Computed values

magnesium sulphide (MgS) [P4_2/mnm, no. 136]
functional: DSH
calculated electronic band gap: 5.46 eV